Relaxed structures from a DFT study of the reaction O-H* + Si(OMe)4 + MeNH2 → O-Si(OMe)3* + MeOH + MeNH2 (first ligand exchange) on α-cristobalite SiO2(101) with 4.9 single silanols per nm²

They can include metastable forms, forms that only their symmetry keeps from distorting, and reference structures, such as a clean host or a free molecule. Many lattices were held, and may come from another functional. Learned potentials proposed many of the starting structures, and made any amorphous part.

A slab (5 C, 33 H, 1 N, 68 O and 33 Si atoms), relaxed in r2SCAN+rVV10 with the first 40 atoms held:
140
Lattice="12.8567 0 0 -2.0524 12.6918 0 0 0 27.5" pbc="T T F"
H 7.08 2.814 6
H 3.353 5.987 6
H -0.375 9.16 6
H 8.755 12.333 6
H 1.73 0.184 6.474
H 10.859 3.357 6.474
H 7.132 6.53 6.474
H 3.405 9.703 6.474
O 5.86 1.102 7.332
O 2.133 4.275 7.332
O 11.262 7.448 7.332
O 7.535 10.621 7.332
Si 6.589 2.542 7.355
Si 2.862 5.715 7.355
Si -0.866 8.888 7.355
Si 8.264 12.061 7.355
Si 2.254 0.295 7.843
O 9.267 0.518 7.773
Si 11.383 3.467 7.843
O 5.539 3.691 7.773
Si 7.656 6.64 7.843
O 1.812 6.864 7.773
Si 3.929 9.813 7.843
O 10.941 10.037 7.773
O 0 2.816 7.898
O 9.129 5.989 7.898
O 5.402 9.162 7.898
O 1.675 12.335 7.898
Si 5.232 0.017 8.345
O 2.383 1.84 8.29
Si 1.505 3.19 8.345
O 11.512 5.013 8.29
Si 10.634 6.363 8.345
O 7.785 8.186 8.29
Si 6.907 9.536 8.345
O 4.058 11.358 8.29
O 7.806 2.577 8.414
O 4.078 5.75 8.414
O 0.351 8.923 8.414
O 9.481 12.096 8.414
Si 1.65 8.065 8.85
Si 10.776 11.238 8.848
Si 9.111 1.721 8.856
O 10.408 2.681 8.864
Si 5.377 4.892 8.856
O 6.681 5.848 8.865
O 2.953 9.021 8.867
O -0.773 12.188 8.868
O 5.227 0.632 9.842
O 1.515 3.849 9.811
O 10.675 7.008 9.821
O 6.929 10.178 9.824
O 1.455 7.475 10.343
O 10.531 10.656 10.334
O 8.965 1.158 10.365
O 5.187 4.329 10.36
O 9.188 5.34 11.202
Si 9.98 6.753 11.245
O 5.44 8.532 11.226
Si 4.576 0.441 11.312
O 0.127 2.146 11.251
Si 0.867 3.59 11.26
Si 6.249 9.938 11.26
O 1.697 11.736 11.325
O 3.604 1.681 11.649
O -0.192 4.773 11.589
O 8.95 7.955 11.559
O 5.249 11.156 11.599
Si 9.429 1.387 11.905
Si 5.651 4.548 11.899
Si 1.916 7.692 11.877
Si 11.042 10.835 11.858
O -0.351 10.183 12.023
O 7.127 3.938 12.147
O 3.388 7.086 12.144
O 10.902 0.802 12.207
O 9.517 2.957 12.282
O 5.786 6.123 12.257
O 2.032 9.256 12.256
O -1.674 12.39 12.264
O 5.77 0.43 12.412
Si 12.473 1.118 12.407
O 2.033 3.679 12.364
Si 8.672 4.326 12.364
O 11.122 6.764 12.395
Si 4.932 7.486 12.362
O 7.406 9.928 12.392
Si 1.169 10.623 12.378
Si -0.407 5.899 12.733
Si 8.725 9.055 12.725
O 8.359 0.609 12.832
Si 3.323 2.794 12.816
O 0.858 6.907 12.825
O 9.998 10.049 12.825
Si 5.057 12.278 12.756
O 4.612 3.793 12.872
O 8.897 5.06 13.81
O 5.133 8.189 13.827
O -0.064 1.782 13.86
O 1.336 11.241 13.858
H 0.884 1.832 14.097
O 8.403 8.289 14.13
O 2.925 2.141 14.216
H 9.802 5.011 14.154
O -0.736 5.193 14.166
H 8.638 7.35 14.173
H 6.045 8.211 14.155
H 4.797 10.612 14.224
O 4.883 11.573 14.209
H -0.349 4.323 14.325
H 1.539 10.619 14.596
H 3.647 1.533 14.776
H 6.173 2.043 14.764
H -0.715 8.646 14.812
H 2.837 12.687 14.859
H 2.961 8.268 15.045
H -1.354 10.295 14.992
H -0.409 12.535 15.4
N 4.658 0.777 15.468
H 10.532 8.914 15.529
C -1.31 9.305 15.455
C 5.849 1.602 15.71
H 1.421 7.631 15.678
C 2.25 8.32 15.869
O 1.781 9.674 15.968
H 6.681 1.031 16.13
H 4.302 0.361 16.325
H 5.594 2.419 16.387
C -0.474 12.485 16.491
H 2.76 8.035 16.794
O -0.761 9.369 16.773
H -1.438 12.063 16.787
H 1.665 0.802 16.897
O 0.611 11.709 17.009
Si 0.654 10.092 17.098
O 1.121 9.643 18.575
H 1.266 7.594 18.903
H -0.359 8.285 19.129
C 0.71 8.466 19.262
H 0.925 8.608 20.322

A slab (5 C, 33 H, 1 N, 68 O and 33 Si atoms), relaxed in r2SCAN+rVV10 with the first 40 atoms held:
140
Lattice="12.8567 0 0 -2.0524 12.6918 0 0 0 27.5" pbc="T T F"
H 7.08 2.814 6
H 3.353 5.987 6
H -0.375 9.16 6
H 8.755 12.333 6
H 1.73 0.184 6.474
H 10.859 3.357 6.474
H 7.132 6.53 6.474
H 3.405 9.703 6.474
O 5.86 1.102 7.332
O 2.133 4.275 7.332
O 11.262 7.448 7.332
O 7.535 10.621 7.332
Si 6.589 2.542 7.355
Si 2.862 5.715 7.355
Si -0.866 8.888 7.355
Si 8.264 12.061 7.355
Si 2.254 0.294 7.843
O 9.266 0.518 7.774
Si 11.383 3.467 7.843
O 5.539 3.691 7.774
Si 7.656 6.64 7.843
O 1.812 6.864 7.774
Si 3.929 9.813 7.843
O 10.942 10.037 7.774
O 0 2.816 7.898
O 9.129 5.989 7.898
O 5.402 9.162 7.898
O 1.675 12.335 7.898
Si 5.232 0.017 8.345
O 2.383 1.84 8.29
Si 1.505 3.19 8.345
O 11.512 5.013 8.29
Si 10.634 6.363 8.345
O 7.785 8.186 8.29
Si 6.907 9.536 8.345
O 4.058 11.358 8.29
O 7.806 2.577 8.414
O 4.078 5.75 8.414
O 0.351 8.923 8.414
O 9.48 12.096 8.414
Si 9.108 1.72 8.849
Si 1.651 8.068 8.843
Si 10.777 11.238 8.842
O 10.409 2.677 8.865
Si 5.378 4.892 8.854
O 6.68 5.848 8.866
O 2.955 9.021 8.869
O -0.773 12.19 8.869
O 5.272 0.626 9.84
O 1.52 3.831 9.83
O 10.675 7.013 9.821
O 6.916 10.149 9.842
O 8.938 1.139 10.343
O 1.445 7.48 10.33
O 10.547 10.634 10.319
O 5.193 4.313 10.353
O 9.24 5.322 11.212
Si 4.672 0.405 11.32
O 0.182 2.134 11.304
Si 0.912 3.575 11.302
Si 10.026 6.733 11.265
Si 6.317 9.945 11.33
O 5.524 8.533 11.372
O 1.806 11.7 11.359
O 3.658 1.626 11.639
O 8.999 7.925 11.632
O -0.132 4.749 11.682
O 5.34 11.171 11.693
Si 1.983 7.677 11.838
Si -1.721 10.817 11.81
Si 9.479 1.353 11.855
Si 5.723 4.521 11.872
O -0.262 10.138 11.92
O 3.44 7.007 12.023
O 10.942 0.695 12.051
O 7.189 3.877 12.069
O 9.619 2.924 12.216
O 5.852 6.085 12.248
O -1.57 12.373 12.2
Si 8.731 4.265 12.336
O 2.133 9.23 12.252
O 5.837 0.436 12.432
Si 12.484 1.045 12.372
O 2.109 3.629 12.392
O 11.188 6.732 12.387
Si 4.959 7.426 12.409
O 7.534 9.948 12.405
Si 1.237 10.574 12.365
O 8.446 0.628 12.847
Si 3.42 2.76 12.765
Si -0.327 5.92 12.784
O 0.947 6.917 12.82
Si 8.847 9.074 12.759
O 10.127 10.059 12.826
Si 5.124 12.305 12.849
O 4.687 3.763 12.864
O 8.888 4.94 13.813
O -0.244 1.598 13.891
O 5.104 7.973 13.923
O 1.278 11.175 13.873
H 0.648 1.792 14.206
O 3.073 2.074 14.205
H 9.775 4.925 14.197
O 8.71 8.418 14.245
H 8.323 11.781 14.211
O -0.563 5.314 14.269
H 2.757 5.666 14.259
H 8.364 7.517 14.279
O 4.921 11.7 14.312
H 3.492 1.226 14.394
H 4.324 8.055 14.499
H 1.09 10.494 14.546
H -1.267 9.567 14.809
H 5.736 11.339 14.809
H 0.089 5.6 14.937
H -1.187 7.813 15.036
H 7.296 9.857 15.231
C 2.619 5.527 15.333
O 0.592 8.87 15.336
C 8.211 11.691 15.291
C -0.842 8.775 15.425
H 2.365 4.485 15.531
H 3.364 10.463 15.583
N 7.083 10.79 15.582
H 9.163 11.347 15.712
H 7.991 12.687 15.68
O 1.522 6.339 15.799
O 3.133 8.401 15.838
H 3.541 5.786 15.858
Si 1.612 7.922 16.173
C 3.614 9.682 16.302
H 4.7 9.613 16.369
H -1.167 8.896 16.462
H 6.965 10.702 16.586
H 3.195 9.911 17.287
O 1.215 8.127 17.734
H 1.837 6.296 18.518
C 1.812 7.36 18.774
H 2.833 7.703 18.972
H 1.214 7.492 19.676

A slab (16 H, 64 O and 32 Si atoms), relaxed in r2SCAN+rVV10 with the first 40 atoms held:
112
Lattice="12.8567 0 0 -2.0524 12.6918 0 0 0 27.5" pbc="T T F"
H 7.08 2.814 6
H 3.353 5.987 6
H -0.375 9.16 6
H 8.755 12.333 6
H 1.73 0.184 6.474
H 10.859 3.357 6.474
H 7.132 6.53 6.474
H 3.405 9.703 6.474
O 5.86 1.102 7.332
O 2.133 4.275 7.332
O 11.262 7.448 7.332
O 7.535 10.621 7.332
Si 6.589 2.542 7.355
Si 2.862 5.715 7.355
Si -0.866 8.888 7.355
Si 8.264 12.061 7.355
Si 2.254 0.294 7.843
O 9.266 0.518 7.774
Si 11.383 3.467 7.843
O 5.539 3.691 7.774
Si 7.656 6.64 7.843
O 1.812 6.864 7.774
Si 3.929 9.813 7.843
O 10.942 10.037 7.774
O 0 2.816 7.898
O 9.129 5.989 7.898
O 5.402 9.162 7.898
O 1.675 12.335 7.898
Si 5.232 0.017 8.345
O 2.383 1.84 8.29
Si 1.505 3.19 8.345
O 11.512 5.013 8.29
Si 10.634 6.363 8.345
O 7.785 8.186 8.29
Si 6.907 9.536 8.345
O 4.058 11.358 8.29
O 7.806 2.577 8.414
O 4.078 5.75 8.414
O 0.351 8.923 8.414
O 9.48 12.096 8.414
Si 10.778 11.239 8.846
Si 9.108 1.72 8.851
O 10.409 2.676 8.866
Si 5.377 4.893 8.857
O 6.681 5.847 8.867
Si 1.647 8.066 8.852
O 2.955 9.017 8.869
O -0.771 12.189 8.868
O 5.275 0.62 9.844
O 1.548 3.839 9.82
O 10.646 7.006 9.826
O 6.944 10.155 9.834
O 8.936 1.137 10.349
O 1.409 7.509 10.35
O 10.546 10.662 10.333
O 5.178 4.333 10.361
O 0.136 2.126 11.205
Si 4.639 0.361 11.301
Si 0.892 3.558 11.261
O 9.217 5.339 11.257
Si 10.002 6.755 11.282
O 5.487 8.502 11.276
Si 6.299 9.904 11.287
O 1.79 11.641 11.289
O 3.623 1.57 11.636
O -0.147 4.738 11.615
O 8.99 7.958 11.649
O 5.286 11.123 11.612
Si 11.083 10.848 11.845
Si 9.448 1.36 11.87
Si 5.673 4.516 11.896
Si 1.928 7.651 11.875
O 3.405 7.023 12.002
O -0.314 10.17 11.985
O 10.919 0.74 12.109
O 7.147 3.894 12.093
O 9.548 2.924 12.243
O -1.604 12.407 12.236
Si 12.472 1.095 12.349
O 5.776 6.073 12.323
O 2.049 9.202 12.343
O 5.796 0.356 12.435
O 2.056 3.569 12.384
Si 8.686 4.286 12.376
O 11.186 6.753 12.384
Si 4.923 7.442 12.373
O 7.453 9.914 12.417
Si 1.202 10.579 12.356
O 8.41 0.577 12.835
Si 3.374 2.71 12.76
O 4.641 3.707 12.848
Si -0.375 5.867 12.757
O 0.912 6.847 12.843
Si 8.8 9.089 12.8
O 10.052 10.109 12.839
Si 5.109 12.245 12.766
O -0.159 1.783 13.811
O 1.327 11.321 13.805
O 8.829 4.929 13.858
O 5.087 8.054 13.867
H 4.883 8.985 14.013
H 0.752 1.759 14.142
O 3.011 1.997 14.181
H 9.725 5.069 14.193
O -0.723 5.159 14.18
O 4.954 11.491 14.205
H 3.417 1.138 14.348
H -0.413 4.255 14.313
O 8.691 8.456 14.282
H 8.068 7.734 14.414
H 1.271 10.771 14.591
H 5.665 11.633 14.836

A slab (3 C, 24 H, 67 O and 33 Si atoms), relaxed in r2SCAN+rVV10 with the first 40 atoms held:
127
Lattice="12.8567 0 0 -2.0524 12.6918 0 0 0 27.5" pbc="T T F"
H 7.08 2.814 6
H 3.353 5.987 6
H -0.375 9.16 6
H 8.755 12.333 6
H 1.73 0.184 6.474
H 10.859 3.357 6.474
H 7.132 6.53 6.474
H 3.405 9.703 6.474
O 5.86 1.102 7.332
O 2.133 4.275 7.332
O 11.262 7.448 7.332
O 7.535 10.621 7.332
Si 6.589 2.542 7.355
Si 2.862 5.715 7.355
Si -0.866 8.888 7.355
Si 8.264 12.061 7.355
Si 2.254 0.295 7.843
O 9.267 0.518 7.773
Si 11.383 3.467 7.843
O 5.539 3.691 7.773
Si 7.656 6.64 7.843
O 1.812 6.864 7.773
Si 3.929 9.813 7.843
O 10.941 10.037 7.773
O 0 2.816 7.898
O 9.129 5.989 7.898
O 5.402 9.162 7.898
O 1.675 12.335 7.898
Si 5.232 0.017 8.345
O 2.383 1.84 8.29
Si 1.505 3.19 8.345
O 11.512 5.013 8.29
Si 10.634 6.363 8.345
O 7.785 8.186 8.29
Si 6.907 9.536 8.345
O 4.058 11.358 8.29
O 7.806 2.577 8.414
O 4.078 5.75 8.414
O 0.351 8.923 8.414
O 9.481 12.096 8.414
Si 10.772 11.238 8.846
Si 9.11 1.721 8.852
O 10.409 2.68 8.863
Si 5.378 4.891 8.853
O 6.68 5.847 8.865
Si 1.651 8.065 8.853
O 2.954 9.021 8.868
O -0.772 12.183 8.87
O 5.251 0.625 9.846
O 1.535 3.842 9.815
O 10.685 7.014 9.818
O 6.914 10.171 9.829
O 5.187 4.298 10.345
O 10.492 10.662 10.329
O 8.959 1.151 10.354
O 1.461 7.492 10.355
O 0.171 2.107 11.235
O 9.225 5.326 11.187
Si 4.626 0.376 11.315
Si 0.897 3.557 11.262
Si 10.011 6.74 11.251
O 5.487 8.516 11.276
Si 6.279 9.932 11.293
O 1.766 11.658 11.285
O -0.161 4.727 11.612
O 8.985 7.933 11.595
O 3.614 1.586 11.676
O 5.284 11.141 11.667
Si 11.044 10.815 11.837
Si 9.452 1.374 11.883
Si 5.689 4.511 11.872
Si 1.939 7.668 11.892
O -0.347 10.145 11.904
O 10.924 0.761 12.142
O 7.169 3.903 12.092
O 3.417 7.07 12.125
O 5.805 6.079 12.23
O 9.573 2.944 12.256
Si 8.708 4.302 12.339
O 2.025 9.228 12.322
Si 1.147 10.582 12.317
O -1.64 12.364 12.264
O 5.78 0.359 12.447
Si 12.484 1.083 12.377
O 2.074 3.622 12.363
O 11.166 6.738 12.386
Si 4.964 7.45 12.383
O 7.467 9.928 12.391
Si -0.379 5.863 12.747
O 8.391 0.623 12.829
Si 3.374 2.75 12.783
O 4.664 3.728 12.848
O 0.898 6.855 12.833
Si 8.765 9.043 12.755
O 10.049 10.03 12.846
Si 5.104 12.271 12.826
O -0.104 1.762 13.838
O 8.909 5.028 13.791
O 1.127 11.243 13.79
O 5.141 8.067 13.875
H 0.83 1.803 14.107
O 2.955 2.133 14.221
H 9.806 4.973 14.152
O -0.726 5.156 14.174
H 8.669 7.367 14.228
H 6.045 8.261 14.161
O 8.442 8.304 14.169
H -0.376 4.268 14.319
O 5.071 11.66 14.313
H 3.491 1.418 14.633
H 4.393 11.033 14.615
H 2.311 8.422 15.028
H -1.257 10.757 15.225
Si 1.673 11.316 15.304
O 4.257 0.16 15.464
O 2.941 10.339 15.579
C 2.777 8.937 15.872
H 3.767 8.518 16.032
H -1.011 12.339 16.009
C -0.877 11.257 16.12
O 0.497 10.926 16.34
H 6.094 0.211 16.424
H 5.103 1.69 16.531
C 5.082 0.6 16.554
H 2.158 8.816 16.764
H -1.443 10.917 16.987
H 4.669 0.266 17.51

A slab (3 C, 24 H, 67 O and 33 Si atoms), relaxed in r2SCAN+rVV10 with the first 40 atoms held:
127
Lattice="12.8567 0 0 -2.0524 12.6918 0 0 0 27.5" pbc="T T F"
H 7.08 2.814 6
H 3.353 5.987 6
H -0.375 9.16 6
H 8.755 12.333 6
H 1.73 0.184 6.474
H 10.859 3.357 6.474
H 7.132 6.53 6.474
H 3.405 9.703 6.474
O 5.86 1.102 7.332
O 2.133 4.275 7.332
O 11.262 7.448 7.332
O 7.535 10.621 7.332
Si 6.589 2.542 7.355
Si 2.862 5.715 7.355
Si -0.866 8.888 7.355
Si 8.264 12.061 7.355
Si 2.254 0.295 7.843
O 9.267 0.518 7.773
Si 11.383 3.467 7.843
O 5.539 3.691 7.773
Si 7.656 6.64 7.843
O 1.812 6.864 7.773
Si 3.929 9.813 7.843
O 10.941 10.037 7.773
O 0 2.816 7.898
O 9.129 5.989 7.898
O 5.402 9.162 7.898
O 1.675 12.335 7.898
Si 5.232 0.017 8.345
O 2.383 1.84 8.29
Si 1.505 3.19 8.345
O 11.512 5.013 8.29
Si 10.634 6.363 8.345
O 7.785 8.186 8.29
Si 6.907 9.536 8.345
O 4.058 11.358 8.29
O 7.806 2.577 8.414
O 4.078 5.75 8.414
O 0.351 8.923 8.414
O 9.481 12.096 8.414
Si 10.772 11.237 8.846
Si 9.11 1.721 8.852
O 10.409 2.68 8.863
Si 5.378 4.891 8.853
O 6.68 5.847 8.865
Si 1.651 8.065 8.853
O 2.953 9.021 8.868
O -0.772 12.183 8.87
O 5.253 0.624 9.847
O 1.535 3.84 9.817
O 10.684 7.014 9.818
O 6.916 10.171 9.829
O 5.189 4.3 10.346
O 10.49 10.659 10.327
O 8.96 1.149 10.353
O 1.459 7.492 10.354
O 0.171 2.105 11.236
O 9.229 5.323 11.189
Si 4.629 0.372 11.315
Si 0.899 3.553 11.265
Si 10.012 6.739 11.251
O 5.495 8.512 11.276
Si 6.282 9.93 11.293
O 1.77 11.653 11.285
O -0.159 4.722 11.62
O 8.985 7.931 11.597
O 3.616 1.58 11.676
O 5.283 11.137 11.667
Si 11.045 10.81 11.836
Si 9.453 1.37 11.882
Si 5.692 4.509 11.873
Si 1.941 7.665 11.89
O -0.345 10.139 11.899
O 10.925 0.757 12.142
O 7.171 3.901 12.094
O 3.419 7.067 12.117
O 5.806 6.076 12.237
O 9.575 2.939 12.254
Si 8.711 4.299 12.34
O 2.027 9.224 12.326
Si 1.147 10.577 12.315
O -1.638 12.359 12.261
O 5.782 0.356 12.447
Si 12.486 1.077 12.377
O 2.074 3.612 12.369
O 11.169 6.74 12.383
Si 4.965 7.447 12.383
O 7.47 9.93 12.391
Si -0.378 5.864 12.749
O 8.392 0.62 12.828
Si 3.378 2.743 12.785
O 4.666 3.723 12.848
O 0.903 6.851 12.834
Si 8.766 9.042 12.756
O 10.053 10.026 12.847
Si 5.106 12.267 12.826
O -0.102 1.749 13.84
O 8.913 5.021 13.793
O 1.12 11.237 13.788
O 5.131 8.068 13.874
H 0.833 1.799 14.104
H 9.813 4.976 14.149
O 2.966 2.123 14.223
O -0.732 5.165 14.178
H 8.665 7.366 14.231
H 6.03 8.267 14.167
O 8.442 8.305 14.17
H -0.368 4.287 14.339
O 5.073 11.655 14.313
H 3.504 1.407 14.631
H 4.397 11.023 14.611
H 2.461 8.365 14.991
Si 1.682 11.298 15.295
H -1.296 10.601 15.365
O 4.272 0.139 15.461
O 2.95 10.316 15.554
H -0.977 12.289 15.83
C 2.799 8.919 15.87
C -0.859 11.243 16.134
H 3.776 8.542 16.165
O 0.517 10.908 16.342
H 6.074 0.158 16.489
C 5.065 0.565 16.58
H 5.106 1.655 16.556
H 2.082 8.8 16.685
H -1.383 11.086 17.075
H 4.61 0.242 17.52

A slab (3 C, 24 H, 67 O and 33 Si atoms), relaxed in r2SCAN+rVV10 with the first 40 atoms held:
127
Lattice="12.8567 0 0 -2.0524 12.6918 0 0 0 27.5" pbc="T T F"
H 7.08 2.814 6
H 3.353 5.987 6
H -0.375 9.16 6
H 8.755 12.333 6
H 1.73 0.184 6.474
H 10.859 3.357 6.474
H 7.132 6.53 6.474
H 3.405 9.703 6.474
O 5.86 1.102 7.332
O 2.133 4.275 7.332
O 11.262 7.448 7.332
O 7.535 10.621 7.332
Si 6.589 2.542 7.355
Si 2.862 5.715 7.355
Si -0.866 8.888 7.355
Si 8.264 12.061 7.355
Si 2.254 0.295 7.843
O 9.267 0.518 7.773
Si 11.383 3.467 7.843
O 5.539 3.691 7.773
Si 7.656 6.64 7.843
O 1.812 6.864 7.773
Si 3.929 9.813 7.843
O 10.941 10.037 7.773
O 0 2.816 7.898
O 9.129 5.989 7.898
O 5.402 9.162 7.898
O 1.675 12.335 7.898
Si 5.232 0.017 8.345
O 2.383 1.84 8.29
Si 1.505 3.19 8.345
O 11.512 5.013 8.29
Si 10.634 6.363 8.345
O 7.785 8.186 8.29
Si 6.907 9.536 8.345
O 4.058 11.358 8.29
O 7.806 2.577 8.414
O 4.078 5.75 8.414
O 0.351 8.923 8.414
O 9.481 12.096 8.414
Si 9.109 1.721 8.847
Si 10.773 11.236 8.848
O 10.408 2.679 8.865
Si 5.379 4.891 8.85
O 6.679 5.85 8.865
Si 1.651 8.067 8.859
O 2.956 9.02 8.865
O -0.773 12.186 8.869
O 5.24 0.643 9.832
O 1.549 3.826 9.827
O 10.673 7.012 9.82
O 6.908 10.174 9.83
O 8.944 1.142 10.346
O 5.207 4.285 10.338
O 10.499 10.655 10.327
O 1.472 7.512 10.37
O 0.15 2.118 11.238
O 9.214 5.337 11.21
Si 4.61 0.393 11.296
Si 0.904 3.551 11.276
Si 10.009 6.748 11.26
O 5.502 8.525 11.304
Si 6.29 9.938 11.3
O 1.814 11.65 11.308
O -0.138 4.739 11.615
O 8.986 7.942 11.615
O 3.589 1.592 11.652
O 5.289 11.147 11.682
Si 11.079 10.813 11.829
Si 9.468 1.371 11.861
Si 5.702 4.503 11.864
Si 1.95 7.69 11.912
O -0.31 10.159 11.877
O 10.926 0.736 12.108
O 7.177 3.89 12.121
O 3.427 7.076 12.134
O 9.591 2.939 12.229
O 5.817 6.073 12.211
O -1.622 12.369 12.237
O 5.812 0.463 12.381
Si 12.483 1.068 12.365
O 2.057 3.581 12.411
Si 8.72 4.292 12.35
O 11.17 6.741 12.386
Si 4.976 7.44 12.393
O 2.046 9.24 12.363
O 7.485 9.966 12.389
Si 1.165 10.602 12.374
Si -0.368 5.875 12.747
O 8.412 0.628 12.833
Si 3.385 2.733 12.79
O 4.666 3.727 12.832
O 0.907 6.864 12.841
Si 8.78 9.074 12.757
O 10.079 10.034 12.84
Si 5.09 12.324 12.767
O -0.145 1.729 13.838
O 8.938 4.968 13.821
O 1.057 11.293 13.819
O 5.18 8.02 13.897
H 9.851 4.946 14.146
H 0.749 1.641 14.199
O 3.076 2.09 14.244
O -0.734 5.165 14.17
H 6.095 8.172 14.173
O 8.415 8.366 14.18
O 4.883 11.71 14.248
H -0.334 4.304 14.345
H 8.753 7.474 14.323
H 6.631 2.181 14.487
H 3.727 1.487 14.644
H 1.693 11.155 14.553
H 3.655 9.19 15.317
O 5.374 0.842 15.49
C 6.155 2.051 15.464
H 5.477 2.886 15.637
Si 4.064 12.085 15.599
O 2.821 11.05 15.809
H 6.998 12.274 16.007
C 3.056 9.659 16.102
H 6.916 2.031 16.249
H 2.082 9.172 16.158
H 6.577 10.608 16.459
C 6.474 11.659 16.743
O 5.097 12.029 16.839
H 3.562 9.566 17.066
H 6.921 11.809 17.726

A slab (3 C, 24 H, 67 O and 33 Si atoms), relaxed in r2SCAN+rVV10 with the first 40 atoms held:
127
Lattice="12.8567 0 0 -2.0524 12.6918 0 0 0 27.5" pbc="T T F"
H 7.08 2.814 6
H 3.353 5.987 6
H -0.375 9.16 6
H 8.755 12.333 6
H 1.73 0.184 6.474
H 10.859 3.357 6.474
H 7.132 6.53 6.474
H 3.405 9.703 6.474
O 5.86 1.102 7.332
O 2.133 4.275 7.332
O 11.262 7.448 7.332
O 7.535 10.621 7.332
Si 6.589 2.542 7.355
Si 2.862 5.715 7.355
Si -0.866 8.888 7.355
Si 8.264 12.061 7.355
Si 2.254 0.294 7.843
O 9.266 0.518 7.774
Si 11.383 3.467 7.843
O 5.539 3.691 7.774
Si 7.656 6.64 7.843
O 1.812 6.864 7.774
Si 3.929 9.813 7.843
O 10.942 10.037 7.774
O 0 2.816 7.898
O 9.129 5.989 7.898
O 5.402 9.162 7.898
O 1.675 12.335 7.898
Si 5.232 0.017 8.345
O 2.383 1.84 8.29
Si 1.505 3.19 8.345
O 11.512 5.013 8.29
Si 10.634 6.363 8.345
O 7.785 8.186 8.29
Si 6.907 9.536 8.345
O 4.058 11.358 8.29
O 7.806 2.577 8.414
O 4.078 5.75 8.414
O 0.351 8.923 8.414
O 9.48 12.096 8.414
Si 10.772 11.238 8.846
Si 9.11 1.72 8.852
O 10.409 2.679 8.864
Si 5.378 4.891 8.853
O 6.68 5.848 8.866
Si 1.652 8.066 8.853
O 2.954 9.022 8.869
O -0.772 12.184 8.871
O 5.253 0.626 9.846
O 1.535 3.84 9.817
O 10.683 7.014 9.818
O 6.915 10.174 9.828
O 5.188 4.298 10.345
O 10.488 10.659 10.326
O 8.959 1.147 10.354
O 1.463 7.495 10.356
O 0.165 2.111 11.24
O 9.224 5.328 11.194
Si 4.627 0.377 11.314
Si 0.897 3.557 11.265
Si 10.011 6.742 11.253
O 5.493 8.516 11.275
Si 6.28 9.934 11.291
O 1.766 11.659 11.279
O -0.156 4.733 11.617
O 8.986 7.936 11.599
O 3.614 1.586 11.674
O 5.281 11.14 11.667
Si 11.045 10.815 11.832
Si 9.451 1.371 11.883
Si 5.69 4.509 11.872
Si 1.943 7.672 11.892
O -0.346 10.141 11.894
O 10.922 0.756 12.144
O 7.168 3.902 12.098
O 3.42 7.075 12.127
O 5.805 6.078 12.23
O 9.574 2.94 12.252
Si 8.709 4.298 12.342
O 2.028 9.232 12.323
Si 1.145 10.584 12.31
O -1.637 12.364 12.255
O 5.778 0.359 12.447
Si 12.483 1.079 12.378
O 2.073 3.617 12.368
O 11.167 6.742 12.386
Si 4.969 7.45 12.383
O 7.469 9.935 12.389
Si -0.377 5.871 12.749
O 8.389 0.622 12.828
Si 3.375 2.747 12.785
O 4.662 3.729 12.848
O 0.902 6.861 12.834
Si 8.766 9.05 12.755
O 10.053 10.033 12.846
Si 5.102 12.27 12.827
O -0.103 1.745 13.843
O 8.913 5.016 13.797
O 1.117 11.248 13.782
O 5.15 8.067 13.874
H 0.831 1.786 14.11
O 2.964 2.127 14.223
H 9.812 4.963 14.154
O -0.728 5.171 14.179
H 8.681 7.387 14.246
H 6.054 8.262 14.157
O 8.438 8.319 14.172
O 5.067 11.658 14.313
H -0.344 4.304 14.351
H 3.499 1.412 14.636
H 4.385 11.032 14.613
H 2.386 8.375 15.03
H -1.287 10.764 15.261
Si 1.666 11.292 15.295
O 4.238 0.137 15.487
O 2.944 10.321 15.549
C 2.81 8.925 15.874
H 3.808 8.541 16.073
H -0.981 12.322 16.073
C -0.87 11.235 16.156
O 0.502 10.868 16.33
H 6.071 0.185 16.456
C 5.05 0.541 16.601
H 5.041 1.631 16.633
H 2.171 8.809 16.751
H -1.419 10.887 17.031
H 4.645 0.15 17.539
